DFT results

We ran r2SCAN+rVV10 on Cu2InGaTe4 in I-4 and found that its effective mass of electrons in the (001) plane is 0.076 mₑ and its electron effective mass along the c axis is 0.089 mₑ.
We ran r2SCAN+rVV10 on Tl3Tb2HoSe6 in C2/m and found that its electron effective mass along a is 0.51 mₑ, its effective electron mass in the b direction is 0.51 mₑ and its electron effective mass perpendicular to the ab plane is 3.8 mₑ.